DFT results

We ran r2SCAN+rVV10 on trigonal Ag5 Pd4 Sn3 (space group P3m1, #156) and found that its DOS within ~0.4 eV of E<sub>F</sub> is 0.347 states/eV per atom. When trigonal Mo3 S1 Se7 Ta1 (space group P3m1, #156) is calculated with HLE17, the DOS within ~0.4 eV of E<sub>F</sub> is 0.241 states/eV per atom. We ran HSE12s on cadmium on the indium site (Cd<sub>In</sub>) (12-fold site) in tetragonal Ag1 In5 Y1 (space group P4/mmm, #123) (1 in 20) and found that its DOS within ~0.4 eV of E<sub>F</sub> is 0.364 states/eV per atom. When aluminum on the silicon site (Al<sub>Si</sub>) (next to 3 Ge, 2 Si and 5 W) in orthorhombic Ge3 Si5 W4 (space group Amm2, #38) (20% Al) is calculated with MS2, the DOS within ~0.4 eV of E<sub>F</sub> is 0.252 states/eV per atom. We ran rVV10 on Sb substituting for Te in NbMoSe3Te (space group P-3m1) (1 in 6) and found that its DOS within ~0.4 eV of E<sub>F</sub> is 0.497 states/eV per atom. We ran HSE06 on iron on the cobalt site (Fe<sub>Co</sub>) (site 4 of 8) in trigonal Co4 Cu1 Ni1 (space group P3m1, #156) (4.17% Fe) (remark: doubtful: the cell isn't fully relaxed) and found that its DOS within ~0.4 eV of E<sub>F</sub> is 0.332 states/eV per atom, its DOS spin polarization near E<sub>F</sub> is -33.54 %, its total magnetic moment per cell is 53.21 Bohr magnetons and its maximum site-projected spin moment is 3.339 Bohr magnetons. We ran PBEsol on W substituting for Zr in HfZrIr6 (space group P4/mmm) (1 in 4) and found that its DOS within ~0.4 eV of E<sub>F</sub> is 0.638 states/eV per atom. We ran HSE06 on orthorhombic In1 Ta7 (space group Cmmm, #65) and found that its DOS within ~0.4 eV of E<sub>F</sub> is 0.642 states/eV per atom, its G<sub>Hill</sub> is 72.23 GPa, its polycrystalline Young's modulus (Hill) is 191.6 GPa and its Poisson's ratio (Voigt–Reuss–Hill average) is 0.326. We ran AM05 on bismuth on the arsenic site (Bi<sub>As</sub>) (site 2 of 2) in monoclinic As4 Sc5 Se1 (space group C2/m, #12) (1 in 12) and found that its DOS within ~0.4 eV of E<sub>F</sub> is 0.249 states/eV per atom. We ran HISS+SOC on monoclinic Ga3 Ir2 La2 (space group C2/m, #12) and found that its DOS within ~0.4 eV of E<sub>F</sub> is 0.411 states/eV per atom. When Pt5Al (space group Cmmm) is calculated with rev-vdW-DF2, the DOS within ~0.4 eV of E<sub>F</sub> is 0.724 states/eV per atom. When BaHg2 (space group Imma) is calculated with BLYP, the DOS within ~0.4 eV of E<sub>F</sub> is 0.639 states/eV per atom.